Computed values

Compound; Space group; Case; Theory; Remark; Result; experiment
NbWS4; Cm, #8; uniaxial [010] strain of -4.5%; GFN1-xTB (tight binding); -; "electronic density of states near the Fermi level (within about 0.2 eV) 0.619 states/eV per atom; E_strained − E_unstrained 16.84 meV atom⁻¹; σ_uniaxial (tensile > 0) -8.113 GPa"; -
cubic Cu2Te; -; P = 6 GPa; revTPSS; doubtful; electronic density of states near the Fermi level (within about 0.2 eV) 0.029 states/eV per atom; -
Zr2InC MAX phase; -; +2% isotropic strain within the (0001) plane; GGA-PBEsol; doubtful: the average over energy may be far from the value at the Fermi level itself, and can even change the other way; electronic density of states near the Fermi level (within about 0.2 eV) 0.293 states/eV per atom; -
CoAuCu; P3m1, #156; P = 5 GPa; rSCAN; -; "electronic density of states near the Fermi level (within about 0.2 eV) 0.582 states/eV per atom; largest on-site spin moment 1.989 Bohr magnetons"; -
B4N3As; Imm2, #44; keeping the B4N3P lattice; GFN1-xTB (tight binding); -; electronic density of states near the Fermi level (within about 0.2 eV) 0.132 states/eV per atom; -
Ga2NAs; P3m1; -; PBE+D3; -; electronic density of states near the Fermi level (within about 0.2 eV) 0.138 states/eV per atom; -
rock-salt LaSb; Fm-3m; at 0.5 GPa; GGA-PBE; -; electronic density of states near the Fermi level (within about 0.2 eV) 0.138 states/eV per atom; -
α-Ti; -; -; GGA-PBEsol; -; "electronic density of states near the Fermi level (within about 0.2 eV) 1.068 states/eV per atom; ⟨vF⟩ 2.742 10⁵ m/s; Voigt–Reuss–Hill shear modulus 45.08 GPa; Young's modulus (Voigt–Reuss–Hill average) 120.1 GPa; energy relative to the P6/mmm phase 13.30 meV atom⁻¹; Poisson's ratio (Hill) 0.332"; shear modulus 44.8 GPa (polycrystal, 298 K), Young's modulus 107 GPa (>99% pure), Poisson's ratio 0.34 (>99% purity)
Pb3GeSi6; R3m, #160; -; GGA-PBEsol; doubtful; electronic density of states near the Fermi level (within about 0.2 eV) 0.142 states/eV per atom; -
SrCaHfAlO6; F-43m, #216; -; rVV10; -; electronic density of states near the Fermi level (within about 0.2 eV) 0.454 states/eV per atom; -
FeNiB2; Imma; +4.5% biaxial strain in the (001) plane; GGA-PBEsol; -; "electronic density of states near the Fermi level (within about 0.2 eV) 0.491 states/eV per atom; near-EF spin polarization -51.26 %; largest on-site spin moment 0.888 Bohr magnetons; E_strained − E_unstrained 45.63 meV atom⁻¹; mean in-plane stress σ∥ (positive = tensile) 19.56 GPa"; -
HfNb3C2N2; P-6m2, #187; -; GGA-PBE; -; "electronic density of states near the Fermi level (within about 0.2 eV) 0.347 states/eV per atom; Voigt–Reuss–Hill shear modulus 142.4 GPa; Young's modulus (Voigt–Reuss–Hill average) 366.6 GPa; elastic stiffness c11 534.8 GPa; elastic stiffness c12 174.2 GPa; elastic stiffness c13 142.9 GPa"; -
rock-salt ScN; Fm-3m, #225; -; LDA; -; electronic density of states near the Fermi level (within about 0.2 eV) 0.031 states/eV per atom; -
HfZrPtAl; F-43m, #216; -; r²SCAN; -; "electronic density of states near the Fermi level (within about 0.2 eV) 1.491 states/eV per atom; ⟨vF⟩ 2.472 10⁵ m/s"; -
ScVPSb; P63mc; at 10 GPa; PW91; doubtful; electronic density of states near the Fermi level (within about 0.2 eV) 0.279 states/eV per atom; -
Pb2CoZnS4; P4/mmm, #123; P = 3 GPa; WC; -; "electronic density of states near the Fermi level (within about 0.2 eV) 0.560 states/eV per atom; near-EF spin polarization -71.17 %; largest on-site spin moment 1.310 Bohr magnetons"; -
TiVSi4; Amm2, #38; +1.2% isotropic strain within the (010) plane; GGA-PBEsol; -; "electronic density of states near the Fermi level (within about 0.2 eV) 0.506 states/eV per atom; E_strained − E_unstrained 3.024 meV atom⁻¹; mean in-plane stress σ∥ (positive = tensile) 3.062 GPa"; -
TaNbS8; P422; +3.6% shear strain between [100] and [001]; TPSS; -; "electronic density of states near the Fermi level (within about 0.2 eV) 0.250 states/eV per atom; E_strained − E_unstrained 3.202 meV atom⁻¹; σ_shear 1.515 GPa"; -
ScTiN2; P4/mmm, #123; P = 10 GPa; rSCAN; -; "electronic density of states near the Fermi level (within about 0.2 eV) 0.266 states/eV per atom; ⟨vF⟩ 7.028 10⁵ m/s"; -
BiAlO3; Pmm2, #25; -; GGA-PBE; doubtful; electronic density of states near the Fermi level (within about 0.2 eV) 0.103 states/eV per atom; -
SrBiSi2; P4/mmm, #123; P = 0.5 GPa; r²SCAN; -; electronic density of states near the Fermi level (within about 0.2 eV) 0.605 states/eV per atom; -
RuNi; R-3m, #166; -; GGA-PBEsol; -; "electronic density of states near the Fermi level (within about 0.2 eV) 1.300 states/eV per atom; ⟨vF⟩ 3.739 10⁵ m/s; unscreened plasma energy averaged over polarisation directions 7.565 eV; basal-plane Drude plasma energy ħω_p 7.970 eV; Drude plasma energy ħω_p along the c axis 6.682 eV; direction-averaged ρλ 4.614 10⁻¹⁶ Ω m²"; -
Ca2FeI6; Fm-3m, #225; -; GGA-PBE; doubtful; electronic density of states near the Fermi level (within about 0.2 eV) 0.149 states/eV per atom; -
Ag2Cu3NiSn2; R3m, #160; P = 4.5 GPa; AM05; -; electronic density of states near the Fermi level (within about 0.2 eV) 0.333 states/eV per atom; -